First-principles data

crystal & symmetry & case & method & remark & result \\
\hline
c-elemental silicon & - & gold on a lattice site next to fluorine in an interstitial position (Au$_\text{Si}$–F$_\text{i}$), charge +1, spin 1/2, about Cs symmetry, nucleus: Si with 4 Si at 2.35 to 2.36 Å, 3.69 Å from the atom with the most spin, mean of 2 alike & PBEsol on HSE06 geometries & - & net spin on the atom (in its Voronoi cell) 0.020 electrons \\
substrate-free HfO$_{2}$ film with a thickness of 6 cation layers, cut parallel to the (001) plane of the polar Pca21 crystal & - & polarization along c, 1×2 surface cell, positive and negative polar surfaces bearing 2 OH⁻ and 2 H⁺ respectively, Dy-doped (2 on Hf sites, with 1 O vacancy, per 52 Å² cell), dopants in the surface cation layer on the negative side & r2SCAN on r2SCAN+rVV10 geometries & the same calculation in r2SCAN+rVV10 missed its lab check; the doped film is only metastable with the dopants in the middle & segregation energy from the film's middle (negative if favorable) -0.311 eV per Dy \\
substrate-free ZrO$_{2}$ film with a thickness of 3 cation layers, cut parallel to the (111) plane of the polar Pca21 crystal & - & P ∥ c, 1×2 cell, 1 O²⁻ moved (P− face → P+ face) per 92 Å² & r2SCAN+rVV10 & not checked against measurements; the k-mesh can miss a band edge & electron affinity (from the bulk band edge, polarization's positive face) 2.84 eV; electron affinity (from the bulk band edge, polarization's negative face) 2.72 eV \\
a regular Al-O bond near the interface of amorphous Al2O3 on amorphous InGaZnO4 & - & 0.8 Å into the amorphous Al2O3 from interface 2, total charge 0, reaction: Al-O + H2 → Al-H + H-O & HISS & one path at one site in one model; the end is hardly a minimum; not checked against measurements & reverse barrier 0.03 eV; reaction energy (final less initial state) 0.66 eV \\
gas-phase dissociative ionization e⁻ + ZrCp2Cl2 → ZrCp2Cl + Cl⁺ + 2 e⁻ & - & - & r2SCAN-D4//ωB97X-D3(BJ) & not checked against measurements & thermochemical threshold energy at 0 K 17.40 eV \\
gas-phase reaction SiH3Cl → SiH3 + Cl & - & - & r2SCAN-D4//PBE0-D3(BJ) & - & bond dissociation enthalpy at 298 K 442.6 kJ/mol \\
(101)-oriented α-cristobalite SiO$_{2}$ with a single-silanol surface concentration of 4.9 × 10¹⁴ cm⁻² & - & Si atom (in ClH2Si; bonded to 2 H and Cl, and to O of the surface) of the adsorbed product of the step O-SiMe3* + SiH2Cl2 → O-SiH2Cl* + SiMe3Cl (earlier: SiMe3(NMe2) binds at O-H and loses NMe2 as HNMe2), at a coverage of 0.61/nm² & PBEsol ΔSCF on r2SCAN+rVV10 geometries & its lab check passed, but had no case like this; the product may have lower forms & core-level Si 2p3/2 binding energy (from the vacuum level of the adsorbate-free surface, calibrated to one measured line) 108.14 eV; core-level Si 2p3/2 binding-energy shift (relative to the substrate's own line) -0.26 eV \\
orthorhombic dinickel silicide (Ni$_{2}$Si) & #62 & O trapped at a vacancy of Si, 1 Si and 4 Ni around the O atom, energy to form the vacancy counted, O$_{2}$ gas as the O source, removed Si placed in a pure Si reservoir & RPBE on rescaled r2SCAN geometries & not checked against measurements & solution energy (without zero-point energy) 1.63 eV; solution energy (with zero-point energy from r2SCAN) 1.67 eV \\
dissociative electron attachment to gas-phase BiF$_{2}$ yielding BiF⁻ + F & - & - & CCSD(T)//ωB97X-D3(BJ) & not checked against measurements & thermochemical threshold energy at 0 K 2.41 eV \\
BH2OC(CH3)(CHC(CH3)(O)) adsorbed on Mo(111) & - & - & detailed balance with unit sticking on r2SCAN+rVV10//rev-vdW-DF2 & the same calculation in rev-vdW-DF2 missed its lab check on binding energies & log10 of the desorption rate constant in s⁻¹ (200 °C) -19.4; log10 of the desorption rate constant in s⁻¹ (300 °C) -12.7; log10 of the desorption rate constant in s⁻¹ (400 °C) -8.1 \\
CH$_{2}$CH$_{2}$CHC* on Ru(0001) & - & - & RPBE//rev-vdW-DF2 & the same calculation in rev-vdW-DF2 missed its lab check & formation energy (against CH4(g) and H2(g)) 4.32 eV \\
gaseous ReOCl⁻ & - & anion of: chlorooxorhenium & ωB97M-V//ωB97X-D3(BJ) & - & ground-state spin multiplicity 2 \\
pristine bixbyite Y$_{2}$O$_{3}$(111) surface & - & ligand transfer O* + Hacac → O-H* + acac*, which hands acac to a top Y atom (originally bonded to 5 O), 1.94 nm² supercell & transition-state theory on ωB97M-V//r2SCAN+rVV10 & not checked against measurements; a lower path may exist & log10 of the rate constant of crossing the barrier in s⁻¹ (from the adsorbed state, 150 °C) 11.5; log10 of the rate constant of crossing the barrier in s⁻¹ (from the adsorbed state, 250 °C) 11.8; log10 of the rate constant of crossing the barrier in s⁻¹ (from the adsorbed state, 350 °C) 12.0 \\
InGaZnO$_{4}$ in the amorphous state & - & H atom (neighbours In at 1.78 Å (which has 4 O), In at 1.97 Å (4 O); nearest O at 2.46 and 2.54 Å) at an O vacancy holding one H (charge -1; as H on metal; the missing O was bonded to 2 In and 1 Zn; nearest metals In at 2.0 Å, In at 2.1 Å, Zn at 2.4 Å, Ga at 2.8 Å and Ga at 2.9 Å) & HSE06 on r2SCAN geometries & such values missed their lab check, which had only other elements; a learned potential made the glass; metals trap two of the electrons, and in HSE06 such forms are almost never as stable as charge +1 & quadrupole coupling C_Q of ²H 0.074 MHz; field-gradient asymmetry η 0.16 \\
W2CoB2 & Immm & r2SCAN structure, axes a < b < c & r2SCAN + Boltzmann transport with a constant mean free path & this method missed its lab check; the mean Hall coefficient's sign depends on the scattering that is assumed & ordinary weak-field Hall coefficient at 295 K (negative if electron-like) (field along a) 0.530 ×10⁻¹⁰ m³/C; ordinary weak-field Hall coefficient at 295 K (negative if electron-like) (field along b) -0.511 ×10⁻¹⁰ m³/C; ordinary weak-field Hall coefficient at 295 K (negative if electron-like) (field along c) 1.84 ×10⁻¹⁰ m³/C; ordinary weak-field Hall coefficient at 295 K (negative if electron-like) (averaged over directions) 0.621 ×10⁻¹⁰ m³/C \\
gaseous SnH3(OSiMe3) & - & name: trihydrido(trimethylsiloxo)tin & binary-encounter-Bethe (BEB) theory on Hartree-Fock orbitals with an ωB97M-V threshold & not checked against measurements & total electron-impact ionization cross section at 10 eV 0.0317 Å²; total electron-impact ionization cross section at 12 eV 0.372 Å²; total electron-impact ionization cross section at 15 eV 1.87 Å²; total electron-impact ionization cross section at 20 eV 6.15 Å²; total electron-impact ionization cross section at 30 eV 12.2 Å²; total electron-impact ionization cross section at 50 eV 16.9 Å² \\
perovskite LaAlO3 & - & (111) film at -2% biaxial strain, space group C2/m, pseudocubic axes a ≤ b ≤ c, single domain at 0 K and fixed strain & r2SCAN+rVV10 with PBEsol's Born charges and ε∞ & not checked against measurements; its symmetry isn't settled & permittivity between fields of ±1 MV/cm (normal to the film) 25.3; polarization induced by 1 MV/cm (normal to the film) 2.15 μC/cm²; energy density stored at 1 MV/cm (normal to the film) 1.07 J/cm³ \\
vacancy-compensated Sc-doped Pca2₁ HfO$_{2}$, Sc on 18.8% of cation sites and vacancies on 4.69% of O sites & - & σ = 0, Hf$_{26}$Sc$_{6}$O$_{61}$ SQS (one configuration), monodomain, direction 1 = longest axis, direction 3 = +P defined from the fluorite structure & r²SCAN & not checked against measurements; the polar phase is strongly distorted; a more distorted form of the stress-free polar phase is lower & piezoelectric constant d31 0.6 pm/V; piezoelectric constant d32 -3.2 pm/V; piezoelectric constant d15 0.7 pm/V; piezoelectric constant d24 12.1 pm/V \\
orthorhombic Rh$_{2}$Ge & #62 & DFT-r2SCAN optimised structure, b$_{0}$ < a$_{0}$ < c$_{0}$ & LAK + Boltzmann transport with a constant relaxation time & the same calculation in r2SCAN missed its lab check on Hall coefficients for a constant mean free path & ordinary weak-field Hall coefficient at 295 K (negative if electron-like) (field along a) 2.12 ×10⁻¹⁰ m³/C; ordinary weak-field Hall coefficient at 295 K (negative if electron-like) (field along b) -1.40 ×10⁻¹⁰ m³/C; ordinary weak-field Hall coefficient at 295 K (negative if electron-like) (field along c) -4.80 ×10⁻¹⁰ m³/C; ordinary weak-field Hall coefficient at 295 K (negative if electron-like) (averaged over directions) -1.36 ×10⁻¹⁰ m³/C \\
the gas-phase ligand exchange Mo(CH2CHCH2)Cp(CO)2 + AlH3 → MoHCp(CO)2 + AlH2(CH2CHCH2) & - & - & ωB97X-D3(BJ) & - & reaction entropy at 298 K and 1 bar 51.8 J/(mol K); zero-point contribution to the reaction enthalpy -0.3 kJ/mol \\
hydroxylated α-Al2O3(0001), with 15.3 bridging OH per nm² & - & reaction O-H* + O-HfCl3* → (O)2HfCl2* + HCl (later ligand exchange; following O-H* + HfCl4 → O-HfCl3* + HCl; the grafted Hf is bonded to one O and two OH of the surface), 1.37 nm² cell & r2SCAN+rVV10 & not checked against measurements & reaction energy (to the separated products) 2.18 eV; reaction energy (to the separated products, at the best site found) 1.83 eV; reaction energy (to the adsorbed products, before desorption) 1.53 eV; desorption energy of the gaseous product 0.65 eV \\
TiN & Fm-3m & Na on Ti's site, rich limits set by the pure elements or spontaneous vacancies, ignoring other compounds & RPBE on r2SCAN geometries & not checked against measurements & solution energy (Ti-rich, Na from bulk Na) 2.03 eV; solution energy (N-rich, Na from bulk Na) 0.26 eV \\
gas-phase ligand exchange between SiCl(CH$_{3}$)$_{3}$ and SiH$_{3}$N(CH$_{3}$)$_{2}$ to give SiCl(CH$_{3}$)$_{2}$(N(CH$_{3}$)$_{2}$) and SiH$_{3}$CH$_{3}$ & - & - & ωB97M-V//ωB97X-D3(BJ) & - & Eckart tunneling factor at the highest transition state (100 °C) 1; Eckart tunneling factor at the highest transition state (200 °C) 1; Eckart tunneling factor at the highest transition state (300 °C) 1; Eckart tunneling factor at the highest transition state (400 °C) 1 \\
gas-phase electron-impact dissociative ionization SbCl$_{2}$(NCO) + e⁻ → Cl⁺ + SbCl(NCO) + 2e⁻ & - & - & PBE0-D3(BJ)//ωB97X-D3(BJ) & not checked against measurements & thermochemical threshold energy at 0 K 16.35 eV \\